Computed values

N12 run on O12 Sc6 U1 (R-3, #148) (remark: doubtful) finished: hole mass (harmonic mean over directions) = 2.323 m_e
r²SCAN run on Ag2Al2S3Te (C2), +1.6% uniaxial strain along [001], other dimensions held (remark: doubtful) finished: hole mass (harmonic mean over directions) = 1.276 m_e
rVV10 run on C12H10Cl2HgN2O4 (P-1), at 2 GPa (remark: doubtful) finished: hole mass (harmonic mean over directions) = 1.946 m_e
r²SCAN-L run on H6 Mg2 Ru1 (Fm-3m, #225), at a pressure of 6 GPa (remark: doubtful) finished: hole mass (harmonic mean over directions) = 7.747 m_e
GAM run on C1 Si13 (Imm2, #44) (remark: doubtful: the gap is so narrow that the bands may be inverted) finished: hole mass (harmonic mean over directions) = 0.272 m_e
PBEsol run on Ba1 O8 P2 Te1 (C2/m, #12) (remark: doubtful) finished: hole mass (harmonic mean over directions) = 3.283 m_e
SCAN+rVV10 run on Br3 Cl1 Cs2 Ge1 (Immm, #71) finished: hole mass (harmonic mean over directions) = 0.175 m_e
r²SCAN+D3(BJ) run on C4H12F4O2Se2Sn2 (P-1, #2), ε_[100] = +1.2%, uniaxial finished: hole mass (harmonic mean over directions) = 2.263 m_e
r²SCAN run on S3 Se2 Sn1 Te1 Zn5 (Cm, #8) finished: hole mass (harmonic mean over directions) = 0.402 m_e
r²SCAN run on Ge2 In3 Nb1 O14 Sr3 (P321, #150) finished: hole mass (harmonic mean over directions) = 4.685 m_e
PBEsol run on F1 Nb1 O3 Tl2 (I4mm, #107) finished: hole mass (harmonic mean over directions) = 0.888 m_e
revTPSS run on ordered MgS0.25Se0.5Te0.25 (C222, #21) finished: hole mass (harmonic mean over directions) = 1.330 m_e